Computed values

crystal	space group	case	method	density of states within about 0.4 eV of the Fermi level [states/eV per atom]
AuCu2Hf3Zn3	P31m	Ta atom occupying a Hf lattice site, 1 of 9 replaced	PBEsol	0.571
Ag3Au3Cu	Imm2	-	r2SCAN	0.255
PtV3Zr2	P63/mmc	neutral vanadium on the Zr site, 36-site supercell	r2SCAN	0.934
HfMoNiTi	F-43m	neutral Mo monovacancy, 32-site supercell	r²SCAN+rVV10	0.661
Ge4Si5Sn3	Cm	neutral Si monovacancy (next to 1 Ge and 3 Sn), 24-site supercell	LDA	0.209
S6SeSn4Te	P3m1	-	r²SCAN+D3(BJ)	0.148
Ga2La5Sn	I4/mcm	-	r2SCAN	0.980
Pd7SnSb2	Fmmm	Ge substituting for Sb, 1 in 6	r2SCAN	0.333
Ba3Bi4O12	Im-3	neutral Ba monovacancy, 38-site supercell	PBEsol	0.162
N6NbTiW4	Pmm2	neutral Ti monovacancy, 48-site supercell	r2SCAN	0.346
Nb5Si3	P63/mcm	Pt atom occupying a Si lattice site, 8.33% Pt doping	SOGGA	0.699
La2PTe	R-3m	neutral interstitial H atom, 28-site supercell	OFR2	0.390
Ba3NaO9Ta2	P-3m1	N atom occupying an O lattice site (next to 2 Ta), 1 of 18 replaced	r2SCAN	0.458
As2BaRuTa	I-4m2	Ge atom occupying an As lattice site, 1 of 10 replaced	HSE06	0.337
GaPRu2	P4/mmm	-	HSE06	0.170
BiCa2Pd3	R-3m	-	HSE06	0.379